Calculated properties

Q: What does DFT (PBEsol) give for ZrVP in Pnma?
A: The theoretical density is 6.44 g/cc, the formation energy with respect to competing phases is -130 meV/atom and the total density of states (TDOS) at E_F is 0.51 per eV per atom.

Task: estimate the DFT (r2SCAN) result for La3Ni in Pnma, No. 62.
Answer: theoretical density 6.47 g/cc, formation energy with respect to competing phases 0 meV/atom, atomization energy per atom 4.28 eV/atom and total density of states (TDOS) at E_F 1.08 per eV per atom

Task: estimate the DFT (r2SCAN) result for Hf15VO32 in Im-3m, No. 229.
Answer: theoretical density 10.62 g/cc and formation energy with respect to competing phases 107 meV/atom

Task: estimate the DFT (r2SCAN) result for Zr2CoCuSn2 in P3m1, No. 156.
Answer: theoretical density 8.04 g/cc, formation energy with respect to competing phases -17 meV/atom, atomization energy per atom 4.89 eV/atom and total density of states (TDOS) at E_F 0.08 per eV per atom

Task: estimate the DFT (r2SCAN) result for pyrochlore cadmium pyroantimonate.
Answer: theoretical density 7.06 g/cc, formation energy with respect to competing phases -56 meV/atom and atomization energy per atom 4.01 eV/atom

Q: What does DFT (r2SCAN) give for YHf4N6 in C2/m, No. 12?
A: The theoretical density is 10.33 g/cc, the formation energy with respect to competing phases is 125 meV/atom, the atomization energy per atom is 7.18 eV/atom and the total density of states (TDOS) at E_F is 0.16 per eV per atom.

Task: estimate the DFT (r2SCAN) result for Rh5Pt in Cmmm, No. 65.
Answer: theoretical density 14.05 g/cc, formation energy with respect to competing phases 0 meV/atom, atomization energy per atom 5.50 eV/atom and total density of states (TDOS) at E_F 1.35 per eV per atom

Q: What does DFT (r2SCAN) give for ordered Cd0.8Zn0.2S in R3m, No. 160?
A: The theoretical density is 4.64 g/cc, the formation energy with respect to competing phases is 24 meV/atom and the atomization energy per atom is 2.86 eV/atom.

Task: estimate the r²SCAN+rVV10 result for CoNb3Se8 in P-6m2, No. 187.
Answer: theoretical density 6.32 g/cc, formation energy with respect to competing phases 63 meV/atom, atomization energy per atom 4.69 eV/atom and total density of states (TDOS) at E_F 0.47 per eV per atom

Task: estimate the DFT (r2SCAN) result for CrVS3 in P2_1/m, No. 11.
Answer: theoretical density 3.79 g/cc, formation energy with respect to competing phases 11 meV/atom and atomization energy per atom 4.53 eV/atom

Task: estimate the DFT (r2SCAN) result for Fe13Ge3 in Pm-3m, No. 221.
Answer: theoretical density 8.14 g/cc, formation energy with respect to competing phases 31 meV/atom, atomization energy per atom 4.55 eV/atom and total density of states (TDOS) at E_F 0.65 per eV per atom

Task: estimate the r²SCAN+rVV10 result for CdZn2Te3 in Imm2, No. 44.
Answer: theoretical density 5.75 g/cc, formation energy with respect to competing phases 6 meV/atom and atomization energy per atom 2.56 eV/atom

Q: What does DFT (r2SCAN) give for thorium nitride fluoride (ThNF) in R-3m, No. 166?
A: The theoretical density is 9.34 g/cc, the formation energy with respect to competing phases is -121 meV/atom and the atomization energy per atom is 7.00 eV/atom.

Q: What does rev-vdW-DF2 give for SnSe3 in Cmcm?
A: The theoretical density is 6.04 g/cc, the formation energy with respect to competing phases is 92 meV/atom and the total density of states (TDOS) at E_F is 0.54 per eV per atom.

Q: What does r²SCAN+rVV10 give for Mg2CdTeSe2 in P3m1?
A: The theoretical density is 4.28 g/cc, the formation energy with respect to competing phases is 65 meV/atom and the atomization energy per atom is 3.23 eV/atom.

Task: estimate the DFT (r2SCAN) result for NaCu4Sb2 in C2/m, No. 12 (no spin).
Answer: theoretical density 6.56 g/cc, atomization energy per atom 3.23 eV/atom and total density of states (TDOS) at E_F 0.263 per eV per atom